| Compound | Space group | Theory | Remark | Result |
|---|---|---|---|---|
| As1 Ca3 N1 | Pm-3m | HSE06 + SOC | - | intrinsic charge-carrier density (n_i, 900 K) 6.2e+15 per cm³ |
| Pd3TlH | Pm-3m | HSE06 + SOC | - | intrinsic charge-carrier density (n_i, 300 K) 8.9e+20 per cm³; intrinsic charge-carrier density (n_i, 600 K) 9e+20 per cm³; intrinsic charge-carrier density (n_i, 900 K) 9.3e+20 per cm³ |
| Cu1 In1 O3 S1 Sr2 | P4/nmm | r2SCAN + SOC | The undoped crystal's own electrons and holes change the coefficient by 10 μV/K or more up to 10¹⁸ per cm³ at 900 K, and the second set's often at heavier doping and lower temperature too. Those values hang on the gap, and on giving electrons and holes the same relaxation time. r2SCAN usually makes a gap too narrow. HSE06 gives these bands a gap of 2.00 eV | intrinsic charge-carrier density (n_i, 600 K) 6.1e+14 per cm³; intrinsic charge-carrier density (n_i, 900 K) 5e+16 per cm³ |
| Ir1 S4 Sb1 | C2/m | HSE06 + SOC | - | intrinsic charge-carrier density (n_i, 900 K) 6.1e+15 per cm³ |
| As1 Ba1 Cd1 F1 | P4/nmm | HSE06 + SOC | - | intrinsic charge-carrier density (n_i, 900 K) 3.6e+15 per cm³ |
| Bi1 Br1 Cd1 S2 | C2/m | r2SCAN + SOC | - | intrinsic charge-carrier density (n_i, 900 K) 6e+15 per cm³ |
| α-lithium nitride | - | r2SCAN + SOC | - | intrinsic charge-carrier density (n_i, 900 K) 1.5e+16 per cm³ |
| Ca2 N1 Sb1 Sr1 | P4/mmm | HSE06 + SOC | - | intrinsic charge-carrier density (n_i, 600 K) 5e+15 per cm³; intrinsic charge-carrier density (n_i, 900 K) 1.7e+17 per cm³ |
| O5 Pd1 Se2 | C2/c | r2SCAN + SOC | The undoped crystal's own electrons and holes change the coefficient by 10 μV/K or more up to 10¹⁸ per cm³ at 900 K, and the second set's often at heavier doping and lower temperature too. Those values hang on the gap, and on giving electrons and holes the same relaxation time. r2SCAN usually makes a gap too narrow. HSE06 gives these bands a gap of 2.84 eV | intrinsic charge-carrier density (n_i, 600 K) 5.6e+15 per cm³; intrinsic charge-carrier density (n_i, 900 K) 4.6e+17 per cm³ |
| Ba3SbBO3 | P63/mmc | r2SCAN + SOC | - | intrinsic charge-carrier density (n_i, 900 K) 4.5e+15 per cm³ |
| Ni1 P2 Zr2 | P63/mmc | HSE06 + SOC | - | intrinsic charge-carrier density (n_i, 300 K) 7.3e+20 per cm³; intrinsic charge-carrier density (n_i, 600 K) 7.8e+20 per cm³; intrinsic charge-carrier density (n_i, 900 K) 8.7e+20 per cm³ |
| sodium diselenide (Na2Se2) | P63/mmc | r2SCAN + SOC | The undoped crystal's own electrons and holes change the coefficient by 10 μV/K or more up to 10¹⁸ per cm³ at 600 K and up to 10¹⁹ at 900 K, and the second set's often at heavier doping and lower temperature too. Those values, of which some even have their sign reversed, hang on the gap, and on giving electrons and holes the same relaxation time. r2SCAN usually makes a gap too narrow. HSE06 gives these bands a gap of 1.27 eV | intrinsic charge-carrier density (n_i, 600 K) 4.2e+16 per cm³; intrinsic charge-carrier density (n_i, 900 K) 1e+18 per cm³ |
| In3SbS6 | P21/m | r2SCAN + SOC | - | intrinsic charge-carrier density (n_i, 900 K) 4.1e+15 per cm³ |
| Cu1 K2 Se4 V1 | Fddd | HSE06 + SOC | - | intrinsic charge-carrier density (n_i, 900 K) 4.9e+15 per cm³ |
| Ba1 Tl2 | P63/mmc | r2SCAN + SOC | The undoped crystal's own electrons and holes change the coefficient by 10 μV/K or more up to 10²⁰ per cm³ at 300 K, up to 10²⁰ at 600 K and up to 10²¹ at 900 K, and the second set's often at heavier doping and lower temperature too. Those values, of which some even have their sign reversed, hang on the overlap, and on giving electrons and holes the same relaxation time. r2SCAN can close a real gap. HSE06 gives these bands no gap | intrinsic charge-carrier density (n_i, 300 K) 1e+20 per cm³; intrinsic charge-carrier density (n_i, 600 K) 1.7e+20 per cm³; intrinsic charge-carrier density (n_i, 900 K) 2.7e+20 per cm³ |
| potassium monophosphide (KP) | P212121 | HSE06 + SOC | - | intrinsic charge-carrier density (n_i, 900 K) 2e+15 per cm³ |
| Be1 Mg1 P4 Sn2 | I-4 | r2SCAN + SOC | - | intrinsic charge-carrier density (n_i, 900 K) 1.5e+16 per cm³ |
| Ca4Ni3C5 | C2/m | r2SCAN + SOC | The undoped crystal's own electrons and holes change the coefficient by 10 μV/K or more up to 10²¹ per cm³ at 300 K, up to 10²¹ at 600 K and up to 10²¹ at 900 K, and the second set's often at heavier doping and lower temperature too. Those values, of which some even have their sign reversed, hang on the overlap, and on giving electrons and holes the same relaxation time. r2SCAN can close a real gap. HSE06 gives these bands no gap | intrinsic charge-carrier density (n_i, 300 K) 9.2e+20 per cm³; intrinsic charge-carrier density (n_i, 600 K) 9.8e+20 per cm³; intrinsic charge-carrier density (n_i, 900 K) 1.1e+21 per cm³ |
| CuPt2S4 | P2/m | r2SCAN + SOC | The undoped crystal's own electrons and holes change the coefficient by 10 μV/K or more up to 10¹⁹ per cm³ at 600 K and up to 10²⁰ at 900 K, and the second set's often at heavier doping and lower temperature too. Those values, of which some even have their sign reversed, hang on the gap, and on giving electrons and holes the same relaxation time. r2SCAN usually makes a gap too narrow. HSE06 gives these bands a gap of 0.98 eV | intrinsic charge-carrier density (n_i, 300 K) 2.2e+16 per cm³; intrinsic charge-carrier density (n_i, 600 K) 2.4e+18 per cm³; intrinsic charge-carrier density (n_i, 900 K) 1.9e+19 per cm³ |
| Cu2 O2 Se1 Te1 Y2 | P4mm | r2SCAN + SOC | - | intrinsic charge-carrier density (n_i, 900 K) 1.1e+16 per cm³ |
| In1 Mg1 Y1 | P-62m | HSE06 + SOC | - | intrinsic charge-carrier density (n_i, 300 K) 2.9e+20 per cm³; intrinsic charge-carrier density (n_i, 600 K) 3.2e+20 per cm³; intrinsic charge-carrier density (n_i, 900 K) 3.8e+20 per cm³ |
| sulvanite-type Cu3NbTe4 | - | HSE06 + SOC | - | intrinsic charge-carrier density (n_i, 900 K) 2.8e+16 per cm³ |
| N2 Se1 Zr2 | P63/mmc | r2SCAN + SOC | The undoped crystal's own electrons and holes change the coefficient by 10 μV/K or more up to 10¹⁸ per cm³ at 600 K and up to 10¹⁹ at 900 K, and the second set's often at heavier doping and lower temperature too. Those values hang on the gap, and on giving electrons and holes the same relaxation time. r2SCAN usually makes a gap too narrow. HSE06 gives these bands a gap of 1.13 eV | intrinsic charge-carrier density (n_i, 300 K) 3.8e+13 per cm³; intrinsic charge-carrier density (n_i, 600 K) 7e+16 per cm³; intrinsic charge-carrier density (n_i, 900 K) 1.2e+18 per cm³ |
| monoclinic silver carbonate | - | r2SCAN + SOC | The undoped crystal's own electrons and holes change the coefficient by 10 μV/K or more up to 10¹⁸ per cm³ at 600 K and up to 10¹⁹ at 900 K, and the second set's often at heavier doping and lower temperature too. Those values hang on the gap, and on giving electrons and holes the same relaxation time. r2SCAN usually makes a gap too narrow. HSE06 gives these bands a gap of 1.87 eV | intrinsic charge-carrier density (n_i, 600 K) 5.9e+16 per cm³; intrinsic charge-carrier density (n_i, 900 K) 1.5e+18 per cm³ |
| corundum-type indium sulfide | - | r2SCAN + SOC | The undoped crystal's own electrons and holes change the coefficient by 10 μV/K or more up to 10¹⁸ per cm³ at 900 K, and the second set's often at heavier doping and lower temperature too. Those values hang on the gap, and on giving electrons and holes the same relaxation time. r2SCAN usually makes a gap too narrow. HSE06 gives these bands a gap of 1.40 eV | intrinsic charge-carrier density (n_i, 600 K) 2.1e+15 per cm³; intrinsic charge-carrier density (n_i, 900 K) 1.1e+17 per cm³ |
| Cu2 Ge1 Hg1 Se3 Te1 | Cm | HSE06 + SOC | - | intrinsic charge-carrier density (n_i, 300 K) 1.3e+15 per cm³; intrinsic charge-carrier density (n_i, 600 K) 2.1e+17 per cm³; intrinsic charge-carrier density (n_i, 900 K) 1.8e+18 per cm³ |
| osmium ditelluride (OsTe2) | Pnnm | HSE06 + SOC | - | intrinsic charge-carrier density (n_i, 600 K) 1.6e+15 per cm³; intrinsic charge-carrier density (n_i, 900 K) 1.1e+17 per cm³ |
| Ge1 Hf1 Pt1 | Pnma | r2SCAN + SOC | The undoped crystal's own electrons and holes change the coefficient by 10 μV/K or more up to 10²⁰ per cm³ at 300 K, up to 10²¹ at 600 K and up to 10²¹ at 900 K, and the second set's often at heavier doping and lower temperature too. Those values, of which some even have their sign reversed, hang on the overlap, and on giving electrons and holes the same relaxation time. HSE06 gives these bands no gap | intrinsic charge-carrier density (n_i, 300 K) 6.7e+19 per cm³; intrinsic charge-carrier density (n_i, 600 K) 1.3e+20 per cm³; intrinsic charge-carrier density (n_i, 900 K) 2.6e+20 per cm³ |
| Bi3 Sr2 | Pnna | r2SCAN + SOC | The undoped crystal's own electrons and holes change the coefficient by 10 μV/K or more up to 10²¹ per cm³ at 300 K, up to 10²¹ at 600 K and up to 10²¹ at 900 K, and the second set's often at heavier doping and lower temperature too. Those values, of which some even have their sign reversed, hang on the overlap, and on giving electrons and holes the same relaxation time. r2SCAN can close a real gap. HSE06 gives these bands no gap | intrinsic charge-carrier density (n_i, 300 K) 9.5e+20 per cm³; intrinsic charge-carrier density (n_i, 600 K) 9.8e+20 per cm³; intrinsic charge-carrier density (n_i, 900 K) 1e+21 per cm³ |
| Ba4Zr3S10 | I4/mmm | HSE06 + SOC | - | intrinsic charge-carrier density (n_i, 600 K) 1.3e+15 per cm³; intrinsic charge-carrier density (n_i, 900 K) 1e+17 per cm³ |
| chalcopyrite zinc tin arsenide | - | r2SCAN + SOC | The undoped crystal's own electrons and holes change the coefficient by 10 μV/K or more up to 10¹⁸ per cm³ at 600 K and up to 10¹⁹ at 900 K, and the second set's often at heavier doping and lower temperature too. Those values, of which some even have their sign reversed, hang on the gap, and on giving electrons and holes the same relaxation time. r2SCAN usually makes a gap too narrow. HSE06 gives these bands a gap of 0.71 eV | intrinsic charge-carrier density (n_i, 300 K) 4e+15 per cm³; intrinsic charge-carrier density (n_i, 600 K) 2.3e+17 per cm³; intrinsic charge-carrier density (n_i, 900 K) 1.3e+18 per cm³ |
| Sc2 Sn1 Te4 | C2/m | HSE06 + SOC | - | intrinsic charge-carrier density (n_i, 300 K) 5.2e+16 per cm³; intrinsic charge-carrier density (n_i, 600 K) 2.4e+18 per cm³; intrinsic charge-carrier density (n_i, 900 K) 1.2e+19 per cm³ |